{"formula": "CaVF7", "sg": "P21/m", "case": "electrons", "xc": "HSE06 + SOC", "remark": "The electrons are so heavy that they may hop rather than move in bands, which the calculation assumes", "(PF/τ)_max (300 K) [×10¹⁰ W/(m K² s)]": 7.0, "(PF/τ)_max (600 K) [×10¹⁰ W/(m K² s)]": 5.8, "(PF/τ)_max (900 K) [×10¹⁰ W/(m K² s)]": 4.4}
{"formula": "SrBi2O4", "sg": "No. 12", "case": "conduction-band electrons", "xc": "HSE06 + SOC", "Seebeck coefficient α for a doping density of 1e+18/cm³ at 300 K [μV K⁻¹]": -527, "Seebeck coefficient α for a doping density of 1e+19/cm³ at 300 K [μV K⁻¹]": -331, "Seebeck coefficient α for a doping density of 1e+20/cm³ at 300 K [μV K⁻¹]": -147, "Seebeck coefficient α for a doping density of 1e+21/cm³ at 300 K [μV K⁻¹]": -22}